Within RPA@r2SCAN, LaIr2B2C (space group I4/mmm) is found to have a formation energy per atom of -0.6 eV per atom.